Calculated properties

* CoCl2_ads → CoCl_ads + Cl_ads on silicon-terminated CoSi2(111): rev-vdW-DF2 d(Co–Cl) at the transition state for the bond being cleaved 2.66 Å, magnitude of the imaginary vibrational wavenumber at the saddle point, slab kept rigid 98 1/cm, net Bader charge of the adsorbate at the transition state -1.06 e, ΔZPE‡ (forward) -0.01 eV
* α-quartz silica (P3221), interstitial H (H(i)), in the lowest form on its migration path: HSE06 (remark: not checked against measurements) relaxation volume for q = +1, EF at the VBM -1.1 Å^3, relaxation volume of the defect with charge +1, electron chemical potential at the CBM 15.8 Å^3